First-principles data

Formula & System & Method & Remark & Result \\
\hline
bare Ru(0001) slab & surface Ru atom (bonded to H and 9 Ru, and to C of the adsorbate; level with the adsorbate-free surface's top heavy atom; one of 2 alike) beside intact adsorbed Ta(NMe2)5, 0.99 nm⁻² coverage & RPBE ΔSCF on r2SCAN+rVV10 geometries & its lab check passed, but had no case like this; at best metastable, as a reacted form is lower & Ru 3d5/2 binding energy (referenced to the Fermi level, calibrated to one measured line) 279.71 eV; ΔBE(Ru 3d5/2) vs. the substrate peak -0.28 eV \\
bare RuAl(110) surface & surface Ru atom (bonded to 6 Al and 4 Ru, and to 2 Cl of the adsorbate; 0.1 Å above the adsorbate-free surface's top heavy atom) beside reacted Si2Cl6 (split into Cl3Si2 (on Ru) and 3 × Cl (on Al and Ru)), 1.00 nm⁻² coverage & r2SCAN ΔSCF on r2SCAN+rVV10 geometries & its lab check passed, but had no case like this; its calibration, in a metal, may not carry over; other products may be lower & Ru 3d5/2 binding energy (referenced to the Fermi level, calibrated to one measured line) 278.98 eV \\